When K$_3$In$_3$Ge$_{12}$Si$_8$ (space group #223) is calculated with r²SCAN, the enthalpy of formation is -0.10 eV atom⁻¹.

We ran r²SCAN on Cs$_3$NaAl$_4$O$_8$ (space group #2) and found that its enthalpy of formation is -2.71 eV atom⁻¹.

When Ag2MgTe2 (space group R-3m) is calculated with HSE06+D3, the enthalpy of formation is -0.47 eV atom⁻¹.

We ran GGA-PBEsol on Cu$_3$AgP$_8$ (space group #14) and found that its enthalpy of formation is -0.12 eV atom⁻¹.

When GaSn$_2$Ge$_2$ (space group #82) is calculated with r2SCAN+rVV10, the enthalpy of formation is 0.08 eV atom⁻¹.

When Ba4Pt11In (space group R3m) is calculated with r²SCAN, the enthalpy of formation is -0.71 eV atom⁻¹.

When Ca$_2$W$_3$O$_8$ (space group #8) is calculated with r2SCAN+U, the enthalpy of formation is -2.43 eV atom⁻¹.

We ran r²SCAN on fluorite-type PtSn$_2$ (space group #225) and found that its enthalpy of formation is -0.44 eV atom⁻¹.